Formula; Space group; Theory; Remark; Calculated E_g (direct) [eV]
HLiO; P4/nmm; revPBE; it relaxed far from the starting structure; 3.85